Simulation summary

crystal, space group, method, result
Ni₂Ca₃O₆, "I4/mmm, No. 139", r²SCAN+U, Bader volume averaged over Ca sites 11.5 Å³; Bader volume averaged over Ni sites 8.5 Å³; Bader volume averaged over O sites 13.0 Å³
RuMo₃V₄, "P4/mmm, No. 123", r²SCAN, Bader volume averaged over V sites 10.3 Å³; Bader volume averaged over Mo sites 17.3 Å³; Bader volume averaged over Ru sites 19.1 Å³
C18H4Cl4N4S4, P-1, r²SCAN+rVV10, Bader volume averaged over C sites 8.8 Å³; Bader volume averaged over H sites 5.9 Å³; Bader volume averaged over N sites 16.0 Å³; Bader volume averaged over S sites 23.6 Å³; Bader volume averaged over Cl sites 27.9 Å³
W₆V₅Nb, "Immm, No. 71", r²SCAN, Bader volume averaged over Nb sites 13.7 Å³; Bader volume averaged over V sites 10.3 Å³; Bader volume averaged over W sites 18.8 Å³
MoV₆, "C2/m, No. 12", r²SCAN, Bader volume averaged over V sites 12.7 Å³; Bader volume averaged over Mo sites 19.3 Å³
MoW₂Nb₃, "Cmmm, No. 65", r²SCAN, Bader volume averaged over Nb sites 14.6 Å³; Bader volume averaged over W sites 19.5 Å³; Bader volume averaged over Mo sites 17.9 Å³
TiGeSe3, Pnma, r²SCAN+rVV10, Bader volume averaged over Ti sites 9.6 Å³; Bader volume averaged over Ge sites 21.6 Å³; Bader volume averaged over Se sites 29.1 Å³
NiSe₂O₆, "P2₁/c, No. 14", r²SCAN+U, Bader volume averaged over Ni sites 6.6 Å³; Bader volume averaged over Se sites 14.4 Å³; Bader volume averaged over O sites 13.6 Å³
Au3Cd, I4/mmm, r²SCAN, Bader volume averaged over Au sites 19.1 Å³; Bader volume averaged over Cd sites 14.9 Å³
Mg3In4, Cmmm, r²SCAN, Bader volume averaged over Mg sites 8.0 Å³; Bader volume averaged over In sites 34.7 Å³
Ga₅InMg₂, "Pbam, No. 55", r²SCAN, Bader volume averaged over Mg sites 6.6 Å³; Bader volume averaged over In sites 25.3 Å³; Bader volume averaged over Ga sites 22.6 Å³
CrW₅V₂, "Pbam, No. 55", r²SCAN, Bader volume averaged over V sites 10.3 Å³; Bader volume averaged over W sites 17.0 Å³; Bader volume averaged over Cr sites 12.3 Å³